Computed values

At the r2SCAN+rVV10 level, MgNiGe [Pnma] shows a shear modulus of 47 GPa and a Young's modulus of 123 GPa.